Simulation summary

Fe₂Ir₄ZnAl (P4/mmm) by r²SCAN -> computed band gap 0.00 eV
Cs₆MgGe₆Si₂ (Fmm2) by HSE -> computed band gap 1.93 eV
HfVF₆ (Fm-3m) by r²SCAN -> computed band gap 2.46 eV
ZrO₂ (C2/m) by r²SCAN -> computed band gap 5.00 eV [observed: ZrO2 (phase not stated): band gap = 5.8 eV (indirect)]
YSe2F (P21/m) by r2SCAN+rVV10 -> computed band gap 0.72 eV
AcAs (P6₃/mmc) by HSE -> computed band gap 0.56 eV
Ba₃LaCuAs₄ (P2₁/c) by r²SCAN -> computed band gap 0.57 eV
MgTe (I-43m) by HSE -> computed band gap 3.35 eV [observed: MgTe (phase not stated): band gap = 3.49 eV]